- SiCl2 on Si-terminated hexagonal MoSi2(10-11): detailed balance with unit sticking on RPBE//rev-vdW-DF2 (remark: the same calculation in rev-vdW-DF2 missed its lab check on binding energies; some starts fell apart, so it may be short-lived) log10 of the rate constant for desorption in s⁻¹ at 200 °C 0.8, log10 of the rate constant for desorption in s⁻¹ at 300 °C 3.6, log10 of the rate constant for desorption in s⁻¹ at 400 °C 5.5
- isolated system of one neutral chlorine atom and one neutral lead atom, unrestricted formalism, lowest electronic state obtained: scalar-relativistic r2SCAN N↑ − N↓ at 1.3 Å separation 1, N↑ − N↓ at 1.4 Å separation 1, N↑ − N↓ at 1.5 Å separation 1, N↑ − N↓ at 1.6 Å separation 1, N↑ − N↓ at 1.8 Å separation 1, N↑ − N↓ at 2 Å separation 1
- reaction 1/2 [RhCl(CO)2]2(g) + 3/2 H2O2(g) → Rh(s) + 2 CO2(g) + HCl(g) + H2O(g): r2SCAN+rVV10//rev-vdW-DF2 (remark: this method missed its lab check, putting depositions too far uphill) electronic contribution to the reaction energy -5.19 eV, thermodynamic driving force as ΔG of reaction at 200 °C, each gas at 1 bar -6.39 eV, thermodynamic driving force as ΔG of reaction at 300 °C, each gas at 1 bar -6.62 eV, thermodynamic driving force as ΔG of reaction at 400 °C, each gas at 1 bar -6.84 eV
- tantalum monocarbide (Fm-3m), randomly distributed substitutional B on C sites, 2.9 defects per 100 lattice sites, i.e. 6% of the C sublattice: PBEsol Fermi-level DOS per atom 0.31 states/(eV atom)
- isolated system of one neutral nitrogen atom and one neutral magnesium atom, collision treated classically, repulsive wall only, lowest state found, as a function of relative translational energy: scalar-relativistic ωB97M-V (remark: not checked against measurements) diffusion cross-section Q⁽¹⁾ at E = 100 eV 1.75 Å², diffusion cross-section Q⁽¹⁾ at E = 300 eV 0.879 Å², diffusion cross-section Q⁽¹⁾ at E = 1000 eV 0.373 Å², diffusion cross-section Q⁽¹⁾ at E = 3000 eV 0.135 Å²
- bare Mo(110), reaction GaCl3 → GaCl2* + Cl* at a full inhibitor layer of aniline (bound by aniline → C6H6N* + ½ H2; 2.6 per nm²), less one molecule per cell,, 1.54 nm² cell, gas at 10 Pa: transition-state theory on r2SCAN+rVV10 (remark: not checked against measurements; from a constrained structure, not a true saddle; the top may be a constrained point on the way into the layer; with estimated vibrations) log10 of the attempt frequency for reaction from the adsorbed state in s⁻¹ at 250 °C 13.5, log10(k/s⁻¹) from the adsorbed state at 250 °C 2.5
- NH3* → NH2* + H* on acac-precovered Ir(111) (3.1 acac/nm²), 1.61 nm² cell, acac: acetylacetonate: harmonic transition-state theory on optB88-vdW//rev-vdW-DF2 (remark: the same calculation in rev-vdW-DF2 missed its lab check on clean surfaces' barriers; the layer rearranges into a lower form than its reference; the layer has a lower arrangement that the search missed; the search may have missed a lower arrangement of the layer) log10 of the reverse rate coefficient in s⁻¹ per surface site at 300 °C, for unit coverages of the reacting species 8.8
- bond-breaking step that turns adsorbed CH3C(CH)OH into adsorbed CH3C(CH)O plus hydrogen adatom on Al/Co-terminated CoAl(110): harmonic transition-state theory on r2SCAN+rVV10//rev-vdW-DF2 (remark: the same calculation in rev-vdW-DF2 missed its lab check on barriers; the slab's lower magnetic state isn't used) log10(k_1/s⁻¹), forward step, T = 200 °C 9.7, log10(k_1/s⁻¹), forward step, T = 300 °C 10.3, log10(k_1/s⁻¹), forward step, T = 400 °C 10.7, log10 of the reverse rate coefficient in s⁻¹ per surface site at 300 °C, for unit coverages of the reacting species 2.6
- an isolated pair of neutral Mg and Ag atoms, lowest electronic state found, spin-unrestricted: scalar-relativistic Hartree-Fock (remark: unlike r2SCAN's) N↑ − N↓ at 0.7 Å separation 3, N↑ − N↓ at 1 Å separation 3
- α-quartz silicon dioxide, N_i, total magnetization (μB): 1 for q = -2, 0 for q = -3, metastable minimum for q = -2: r²SCAN (remark: one charge is never the lowest (negative U); an unsure charge correction; one vibration describes it poorly; such values missed their lab check) S (q = -2, from the q = -3 geometry) 35, effective vibrational energy ħΩ of the charge -2 state along the -2/-3 configuration coordinate 32 meV, S (q = -3, from the q = -2 geometry) 89, effective vibrational energy ħΩ of the charge -3 state along the -2/-3 configuration coordinate 24 meV, full width at half maximum of the emission band at 0 K for hole capture at charge -3 0.50 eV
- bond-breaking step that turns adsorbed Ti(NH)Cl into adsorbed Ti(NH) plus chlorine adatom on N/Ti-terminated TiN(100): optB88-vdW//rev-vdW-DF2 (remark: this method puts whole depositions too far uphill) reaction energy relative to isolated adsorbed species, without coadsorbate interactions 1.44 eV
- gas-phase reaction SiCl(CH3)3 + Si(CH3)(OSiH3)3 → Si(CH3)4 + SiCl(OSiH3)3, second reactant: a molecular model of a methyl; surface modeled: a low-k organosilicate: ωB97X-D3(BJ) length of the reacting Si–Cl bond in the first reactant 2.08 Å, Mayer bond order of the first reactant's reacting silicon–chlorine bond 1.09, q(Si) (Hirshfeld, reactant 1) 0.39 e, length of the reacting Si–C bond in the second reactant 1.84 Å, Mayer's bond order for the reacting silicon-carbon bond in the second-listed reactant 1.22, Hirshfeld atomic charge of Si at the reaction center in reactant 2 0.57 e
- Cu2O(100) with 5.6 bridging OH per nm² (a model of copper's native oxide), reaction HfCp(NMe2)3 → Hf(C5H5)(NMe2)2* + NMe2* (with further changes of bonds; HfCp(NMe2)3 = (cyclopentadienyl)tris(dimethylamido)hafnium), 1.43 nm² cell, gas at 10 Pa: transition-state theory on r2SCAN+rVV10 (remark: this method missed its lab check on sticking probabilities; a lower path may exist; other bonds change too; the product can fall back, so it assumes a further step that takes 1 s; with estimated vibrations) log10(r_net / s⁻¹) per site at 150 °C, competing reactions neglected 2.5, log10(r_net / s⁻¹) per site at 250 °C, competing reactions neglected 1.2, log10(r_net / s⁻¹) per site at 350 °C, competing reactions neglected -0.8, log10(r_net / s⁻¹) per site at 450 °C, competing reactions neglected -3.0
- alpha-aluminum oxide (R-3c), Ca_Al-H_i complex, charge +1, C1 symmetry, atom: the defect's H, with 1 O and 1 Ca as neighbours: r²SCAN O–H–Ca bond angle 99 deg, H···A distance (A = nearest acceptor faced by O–H, here O) 1.75 Å, oxygen–oxygen distance from the donor to the closest acceptor that its O–H bond points towards 2.7 Å, O-H···O angle to the nearest acceptor that the O-H bond points toward 161 deg
- rutile TiO2 supercell (16 formula units) containing 1 oxygen vacancy and 2 Al substituting for Ti, lowest arrangement found, (110) film strained 50% of the way to the lattice of RuO2, space group Cm: DD-PBE0 on r2SCAN+rVV10 geometries (remark: not checked against measurements; the rutile cell can't hold a distortion that may lower it; for one orientation of the dopants) calculated VBM–CBM gap 3.36 eV
- one Se atom on free-standing monovacancy (V_C) graphene: transition-state theory on rev-vdW-DF2 on r2SCAN+rVV10 geometries (remark: not checked against measurements; only between two bound sites, not for getting free; rough, by a factor of ten or more; no tunnelling) log10 of the rate constant in s⁻¹ for crossing the barrier through the sheet from the landing site at 25 °C -55.8, log10 of the rate constant in s⁻¹ for crossing the barrier through the sheet from the landing site at 400 °C -17.7
- interstitial O2 in an amorphous In–Ga–Zn oxide with atomic ratio In:Ga:Zn = 3:1:1, mean over sites beside voids: HISS (remark: a learned potential made the glass; not checked against measurements, and a related check on crystals missed) charge-state transition level (0/2-) under the CBM 0.62 eV, charge-state transition level (0/-) under the CBM 0.79 eV, charge-state transition level (-/2-) under the CBM 0.46 eV
- gas-phase dissociation BH3(AsH3)⁻ (in loosely held pieces) → BH2(AsH3)⁻ (rearranged) + H: ωB97M-V//ωB97X-D3(BJ) (remark: not checked against measurements) energy of dissociation at 0 K 0.99 eV
- gaseous NbOBr, name: bromooxoniobium: ωB97X-D3(BJ) E_ZPE 0.092 eV
- zirconium monocarbide(211) slab (Fm-3m), 15.4 Å slab, relaxed in the 1×1 cell, a cut that shares one atomic plane's atoms between the two sides, with C outermost on one side and Zr on the other, on the side cut with Zr outermost, for the C atom 1.68 Å below the outermost atom: r²SCAN (remark: may depend on the slab's thickness; a molecule has left the face, so the crystal has begun to decompose; r2SCAN probably overstates the clean faces' magnetism) outward displacement from the ideal bulk position 0.07 Å, in-plane shift Δr_∥ from the bulk lattice site 0.02 Å, net Bader charge -2.11 e, d_min(C-Zr) 2.222 Å, atomic magnetic moment 0.03 μB
- a-InZnO (In:Zn = 1:5), O atom (bonded to 2 In and 2 Zn at 1.98 to 2.19 Å), defect-free quenched configuration #2: LAK on r2SCAN geometries (remark: such values missed their lab check; a learned potential made the glass) ¹⁷O QCC (C_Q) -2.20 MHz
- pristine am-InGaZnO4 surface, C atom (bonded to 2 O and C) of intact adsorbed acetic acid, surface concentration Γ = 0.86 nm⁻²: r2SCAN ΔSCF on r2SCAN+rVV10 geometries (remark: not checked against measurements; one small patch, and a learned potential made the glass; at best metastable, as a reacted form is lower) initial-state C 1s CLS vs. C with 2 O and one C as nearest neighbors in AcOH vapor 1.26 eV
- Pd7Ga3 (C2/m), relaxed using the r2SCAN functional, b the shortest axis and a the longest: r2SCAN with spin–orbit coupling + Boltzmann transport with a constant relaxation time (remark: the same calculation in r2SCAN missed its lab check on Hall coefficients for a constant mean free path; so anisotropic that a polycrystal's value can lie far from the mean) ordinary Hall coefficient R_0 in the weak-field limit at 295 K, averaged over directions (negative for electron-like carriers) 0.961 ×10⁻¹⁰ m³/C
- bixbyite indium(III) oxide, N_i, net charge +1, spin quantum number 1, approx. C1 local symmetry: DD-PBE0 on HSE06 geometries N↑ − N↓ summed over all In atoms 0.07 electrons, N↑ − N↓ summed over all N atoms 1.12 electrons, N↑ − N↓ summed over all O atoms 0.81 electrons